- CaRuCuSi$_2$ [I-4m2]: DFT (r2SCAN) C$_{11}$ 189 GPa, C$_{12}$ 67.4 GPa, C$_{13}$ 87.2 GPa, C$_{33}$ 180 GPa, C$_{44}$ 78.1 GPa, C$_{66}$ 64.0 GPa